Calculated properties

| crystal | symmetry | case | method | remark | density of states within about 0.2 eV of the Fermi energy [states/eV per atom] |
|---|---|---|---|---|---|
| Ga$_{3}$B$_{2}$Sb$_{5}$ | I$\bar{4}$m2, tetragonal | in the unit cell of Al$_{3}$B$_{2}$Sb$_{5}$ | PBEsol | - | 0.048 |
| TaNi7 | I4/mmm | - | mBEEF | - | 1.097 |
| Ba2Ag4Sn3P | P-4m2 | - | PBEsol | - | 0.419 |
| ordered Ga$_{2}$S$_{0.5}$Se$_{2.5}$ | C2/m, monoclinic | in the unit cell of In$_{4}$SSe$_{5}$ | PBEsol | - | 0.138 |
| intermetallic Ru$_{3}$CoAgAl$_{4}$ | Fmm2, orthorhombic | - | PBEsol | doubtful: the average over energy may be far from the value at the Fermi level itself, and can even change the other way | 0.770 |
| intermetallic TaTi$_{4}$W$_{5}$ | P4/mmm, tetragonal | - | HSE06 | - | 1.195 |
| lanthanum nickel copper silicide La$_{2}$NiCuSi$_{4}$ | Amm2, orthorhombic | - | PBEsol+SOC | - | 0.298 |
| niobium chromium carbide NbCr$_{3}$C$_{4}$ | Fmm2, orthorhombic | - | PBEsol | - | 0.426 |